First-principles data

When CoRhTe2Br2 (space group Pm) is calculated with rVV10, the average volume per atom is 25.1 Å^3/atom. We ran DFT (LDA) on Ti2MnTe6 (space group C2/m) and found that its DOS within ~0.2 eV of EF is 0.500 states/eV per atom, its spin polarisation of the electronic states near the Fermi level is 32.84 % and its highest spin moment of any atom is 3.616 Bohr magnetons. When the (001) surface of CuMoO4-III (thickness t = 17.4 Å) is calculated with DFT (LDA) (remark: not the ground state; doubtful: the run may have ended in a false, metastable or unconverged electronic or spin state), the net magnetic moment μ is 0.00 μB/atom. We ran MACE-MPA-0 (machine-learned potential) on YScO3 (space group Pmn21, orthorhombic) and found that its formation energy per atom is -3.53 eV/atom. We ran r2SCAN+SOC on La2IrPd (space group P4/mmm, tetragonal) and found that its DOS within ~0.2 eV of EF is 0.571 states/eV per atom and its average electron speed at the Fermi level is 4.945 10⁵ m/s. When N-site C (site 2 of 5) in ordered Zr0.375Ti0.625N (space group F222, orthorhombic) (site fraction 1/16) is calculated with DFT-PBEsol, the DOS within ~0.4 eV of EF is 0.401 states/eV per atom. When the (100) surface of CaPd2InGa (space group P4/nmm) (6.5 Å film) is calculated with DFT-r2SCAN, the mean nearest-neighbor separation is 2.622 Å, the distance between the top and bottom atomic planes of the slab is 4.718 Å and the shortest interatomic distance d_min is 2.421 Å. We ran DFT-r2SCAN on the (100) surface of Pd2Cu2Sn (space group C2/m, monoclinic) (thickness t = 12.6 Å) and found that its surface energy γ is 1.18 J m⁻². When Se-site P (site 2 of 3) in ordered W0.5Mo0.5Se1.5Te0.5 (space group P-6m2, hexagonal) (site fraction 1/18) is calculated with r2SCAN+rVV10, the lattice parameter along the a axis is 3.357 Å, the c-axis lattice parameter is 26.63 Å, the doped-site bond distance d_avg, averaged over the 3 nearest neighbours is 2.409 Å and the relative change in volume per atom is -0.717 %. When Sr-site Zr in SrCr2P2 (space group I4/mmm, tetragonal) (site fraction 1/5) is calculated with DFT-PBEsol, the substitution energy is 1.44 eV. When Ca2Pd2Ag (space group Immm, orthorhombic) is calculated with OFR2, the DOS within ~0.2 eV of EF is 0.324 states/eV per atom. When the (100) surface of CdZn2Te3 (space group Cmc21) (6.6 Å film) is calculated with DFT-PBEsol, the electron affinity is 3.51 eV. When NbPd8 (space group I4/mmm, tetragonal) is calculated with DFT-PBEsol, the average volume per atom is 14.8 Å^3/atom. When the (100) surface of Sc5GeTe4 (space group I4/m, tetragonal) (thickness t = 4.6 Å) is calculated with DFT-HSE06, the vacuum work function is 3.49 eV. We ran SevenNet-l3i5 (machine-learned potential) on a free-standing 2D crystal of CoAlCl6 (space group C2, monoclinic) (1L) (remark: doubtful: it includes the strain energy of another functional's geometry) and found that its formation energy per atom is -1.00 eV/atom. We ran DFT-r2SCAN on the (0001) surface of CmCl3 (space group P63/m) (4.1 Å film) and found that its net magnetic moment μ is 1.75 μB/atom. We ran DFT-HSE06 on a neutral O interstitial in AuSnSb2 (space group I-42d) (32-atom cell, from the pure elements) (remark: doubtful: it includes the strain energy of another functional's geometry) and found that its E_f is -1.26 eV. When a neutral Ga vacancy (next to 1 Ga, 2 S and 1 Se) in a sheet of Ga2SeS (32-atom cell) is calculated with r2SCAN+D3(BJ)-ATM (remark: doubtful), the vacuum work function is 5.84 eV. When the (11-20) surface of Mg4Ag3Sn (space group R-3m, rhombohedral) (thickness t = 11.8 Å) is calculated with HSEsol, the vacuum work function is 4.01 eV. We ran DFT-HSE06 on the (100) surface of Cd2HgS2Te (space group I-4m2) (6.5 Å film) and found that its ionisation energy is 5.68 eV. We ran vdW-DF-cx on Li2TeCl6 (space group P-31m, trigonal) (remark: doubtful: it includes the strain energy of another functional's geometry) and found that its formation energy per atom is -1.30 eV/atom. We ran DFT-HSE06 on Mg3CoF8 (space group C2/m, monoclinic) and found that its highest spin moment of any atom is 2.630 Bohr magnetons. We ran DFT-HSE06 on the (100) surface of Ta6Nb (space group C2/m, monoclinic) (thickness t = 5.1 Å) (remark: doubtful: it includes the strain energy of another functional's geometry) and found that its surface energy γ is 2.79 J m⁻². We ran DFT-r2SCAN on Ge-site Al in ScGe (space group C2/c, monoclinic) (site fraction 1/14) and found that its substitution energy is 0.73 eV.